formula & case & functional & remark & (+3/+2) charge transition level above the VBM of amorphous In$_{2}$O$_{3}$ [eV] \\
\hline
an O vacancy with added H near the interface of amorphous HfO2 on amorphous In2O3 & 0.6 Å into the amorphous In2O3 from interface 1 & HSE06 & one site in one model; one charge is only metastable; the passivant doesn't stay bonded at the defect; includes a wider rearrangement of the stack; this method missed its lab check & 3.47 \\